1. Sn2P2Se6 (tin hexaselenohypodiphosphate) in R-3: a calculation of effective masses (r²SCAN on HSE06+D3's structure, without spin-orbit coupling) distance from the holes' edge to the other spin's 0.00 eV
2. CsSbO2 in C2/c: a calculation of effective masses (r²SCAN on HSE06's structure, without spin-orbit coupling) distance from the holes' edge to the other spin's 0.00 eV
3. Ba3SeS2 in P-3m1: a calculation of effective masses (r²SCAN on HSE06's structure, without spin-orbit coupling) distance from the holes' edge to the other spin's 0.00 eV
4. Cs2SbCl6 in I41/amd: a calculation of effective masses (r²SCAN on HSE06's structure, without spin-orbit coupling) distance from the holes' edge to the other spin's 0.00 eV, mean mass of the heavier carrier in r2SCAN 11.62 mₑ
5. monoclinic bismuth scandium oxide: a calculation of effective masses (r²SCAN on HSE06's structure, without spin-orbit coupling) distance from the holes' edge to the other spin's 0.00 eV
6. CsZnBO3 in P213: a calculation of effective masses (r²SCAN on HSE06's structure, without spin-orbit coupling) distance from the holes' edge to the other spin's 0.00 eV
7. K4NaAlS4 in I222: a calculation of effective masses (r²SCAN on HSE06's structure, without spin-orbit coupling) distance from the holes' edge to the other spin's 0.00 eV
8. Sr3SnSeS3 in Cm: a calculation of effective masses (r²SCAN on HSE06's structure, without spin-orbit coupling) distance from the holes' edge to the other spin's 0.00 eV, mean mass of the heavier carrier in r2SCAN 0.19 mₑ
9. LiCdBO3 in P-6: a calculation of effective masses (r²SCAN on HSE06's structure, without spin-orbit coupling) distance from the holes' edge to the other spin's 0.00 eV
10. TlCdBO3 in P213: a calculation of effective masses (r²SCAN on HSE06's structure, without spin-orbit coupling) distance from the holes' edge to the other spin's 0.00 eV
11. HfSnO3 in R-3: a calculation of effective masses (r²SCAN on HSE06's structure, without spin-orbit coupling) distance from the holes' edge to the other spin's 0.00 eV
12. AlSn2TaO6 in R3m: a calculation of effective masses (r²SCAN on HSE06's structure, without spin-orbit coupling) distance from the holes' edge to the other spin's 0.00 eV
13. trigonal trimagnesium diarsenide: a calculation of effective masses (r²SCAN on HSE06's structure, without spin-orbit coupling) distance from the holes' edge to the other spin's 0.00 eV, mean mass of the heavier carrier in r2SCAN 0.32 mₑ
14. In2GeSiO6 in C2: a calculation of effective masses (r²SCAN on HSE06's structure, without spin-orbit coupling) distance from the holes' edge to the other spin's 0.00 eV
15. CuSH in P-3m1: a calculation of effective masses (r²SCAN on HSE06+D3's structure, without spin-orbit coupling) distance from the holes' edge to the other spin's 0.00 eV
16. In2O2(CO3) in Pnma: a calculation of effective masses (r²SCAN on HSE06's structure, without spin-orbit coupling) distance from the holes' edge to the other spin's 0.00 eV